A Hf atom (in C6H17HfN3; bonded to 3 N and C, and to 2 O of the surface) of the adsorbed product of the step O-Hf(NMe2)3* + O → O-Hf(NMe2)2(NMeCH2)* + OH (earlier: Hf(NMe2)4 binds at O-H and loses NMe2 as HNMe2) on monoclinic HfO2(-111) hydroxylated to 2.3 bridged and 2.3 terminal OH groups/nm² (coverage 0.76 per nm²) was studied in HSE06 ΔSCF on r2SCAN+rVV10 geometries (remark: not checked against measurements; the product may have lower forms; less sure for a transition metal in a compound), where its Hf 4f7/2 CLS (reference: Hf bonded to 4 N in gas-phase TDMAHf) equals 0.38 eV.